First-principles data

According to hybrid DFT (HSE06), V_Si in β-trisilicon tetranitride (charge -1, spin 1/2, about C1 symmetry, nucleus: Si with 4 N at 1.69 to 1.75 Å, 1.69 Å from the atom with the most spin) (remark: the isotropic part lacks core polarization) has an isotropic ²⁹Si hyperfine coupling a of 27.7 MHz and an axial ²⁹Si hyperfine coupling b (A∥ = a + 2b) of -1.57 MHz.
According to ωB97M-V/SMD//B3LYP-D4, the aqueous oxidation of the Ge-Si bond of GeH2(SiH3)-SiH3 (a cluster model of SiGe) by H2O2 (3 further explicit waters, etchant at 1 mol/L, an alternative to the lowest path found, one-step oxidation) (remark: this method missed its lab check; ωB97M-V's barriers for Ge and SiGe are far above those from measured etch rates) has a Gibbs energy barrier at 25 °C (largest rise from the reactants or any minimum reached first) of 141.1 kJ/mol.
At the optB88-vdW//rev-vdW-DF2 level, the reaction CH3CH* → CH2CH* + H* on Ni/Si-terminated NiSi(010) (axes b < a < c) (remark: the same calculation in rev-vdW-DF2 missed its lab check; the barrier may be too low, as DFT didn't follow the whole path) shows an activation barrier from the adsorbed reactant of 1.20 eV.
At the transition-state theory on r2SCAN+rVV10 level, the reaction Si(nPr)(OMe)3 → Si(nPr)(OMe)2* + OMe* (Si(nPr)(OMe)3 = trimethoxy(propyl)silane) on Cu2O(100) with 5.6 bridging OH per nm² (a model of copper's native oxide) (1.43 nm² cell, gas at 10 Pa) (remark: this method missed its lab check on sticking probabilities; a lower path may exist; a product has no bond to the surface, and might desorb; the product can fall back, so it assumes a further step that takes 1 s; with estimated vibrations) shows a log10 of the net rate per site in s⁻¹, ignoring competing reactions (150 °C) of -4.4, a log10 of the net rate per site in s⁻¹, ignoring competing reactions (250 °C) of -6.0, a log10 of the net rate per site in s⁻¹, ignoring competing reactions (350 °C) of -7.9 and a log10 of the net rate per site in s⁻¹, ignoring competing reactions (450 °C) of -9.2.
At the r2SCAN + Landauer transport level, C impurity at an interstitial site in the Σ75 asymmetric GB of fcc Rh, θ = 52.2°, (3 -4 0)/(2 -11 10) (stability rank 128 (of 141 sites, from the most stable down) by ML interatomic potential, 0.92 solute atoms per nm² of area) (remark: this method missed its lab check on pure metals' clean boundaries) shows a specific resistance added to the clean boundary's of 0.053 fΩ m², a specific resistance of 0.467 fΩ m², a mean electron reflection probability (incident from the (3 -4 0) grain) of 52.3 %, a mean electron reflection probability (incident from the (2 -11 10) grain) of 51.8 % and a Landauer conductance per area of 1.115 ×10¹⁵ S/m².
At the DFT (r2SCAN) level, Sn_Zr in m-zirconium oxide (most stable geometry for each charge state) (remark: not checked against measurements) shows a relaxation volume (charge -2, Fermi level at the valence band top) of 15.5 Å³, a relaxation volume (charge -2, Fermi level at the conduction band bottom) of 15.2 Å³, a slope of the formation energy with tensile biaxial strain in the (001) plane (charge -2, Fermi level at the valence band top) of -255 meV/% and a slope of the formation energy with tensile strain under uniaxial stress along [100] (charge -2, Fermi level at the valence band top) of -152 meV/%.
According to B2GP-PLYP-D3(BJ)//ωB97X-D3(BJ), the gas-phase DEA reaction GaCl₂I + e⁻ → GaClI⁻ + Cl (remark: not checked against measurements) has a thermochemical threshold energy at 0 K of 0.94 eV.
According to transition-state theory on optB88-vdW//r2SCAN+rVV10 (no better than guessing on published processes), the initial uptake of bis(cyclopentadienyl)ruthenium after the inhibitor pyridine (100 Pa; a full layer wherever it stays) on bare TiN(100) versus amorphous SiO2 with 4.1 OH per nm² (precursor at 10 Pa) (remark: r2SCAN+rVV10 missed its lab check on sticking probabilities; first steps on ideal surfaces, not a film's selectivity; one patch of a glass that a learned potential made; the slab has a lower form; this approach missed its lab check on selectivity; uptake on TiN(100) may be too low) has a log10 of the uptake rate on TiN(100) over that on SiO2 (150 °C) of -29.7, a log10 of the uptake rate on TiN(100) over that on SiO2 (250 °C) of -24.8 and a log10 of the uptake rate on TiN(100) over that on SiO2 (350 °C) of -21.5.
At the rev-vdW-DF2 level, CH₂C* on Si-terminated HfSi(210) (cell axes b < c < a) (remark: this method missed its lab check) shows a formation energy (against CH4(g) and H2(g)) of 2.07 eV.
According to DFT (r2SCAN), defective monoclinic HfO₂ (P21/c) containing non-charge-compensated O vacancies, 3.12% of O sites (clamping: polar-phase (001) plane at 0% biaxial strain, orientation: lowest in energy for this phase, cell: Hf₃₂O₆₂) (remark: not checked against measurements) has a mean static permittivity (at fixed strain) of 17.9, a static permittivity normal to the film (at fixed strain, with its long axis along the film's normal and its twofold axis in the film's plane) of 15.0, a mean optical permittivity of 5.01, a lowest principal static permittivity (at fixed strain) of 14.7, a middle principal static permittivity (at fixed strain) of 19.3 and a highest principal static permittivity (at fixed strain) of 19.8.
According to a collision-limit estimate on PBE0-D3(BJ), the gas-phase reaction InH2(NEtMe) → InH(NEtMe) + H (remark: not checked against measurements) has a log10 of an upper bound on the high-pressure rate constant in s⁻¹ (200 °C) of -14.9, a log10 of an upper bound on the high-pressure rate constant in s⁻¹ (300 °C) of -9.4 and a log10 of an upper bound on the high-pressure rate constant in s⁻¹ (400 °C) of -5.5.
At the HSE06-D3(BJ)//r2SCAN+rVV10 level, the reaction PH3(g) → PH2* + H* (dissociative adsorption) at the two atoms of one dimer (bare Si and bare Si) on clean silicon (001) 2×1 surface with one arsenic atom in the nearest like top-layer site not bonded to the site (2.36 nm² slab cell) (remark: r2SCAN+rVV10 missed its lab check on barriers) shows a transition-state energy (relative to the separated reactants) of -0.61 eV and a reverse barrier of 1.87 eV.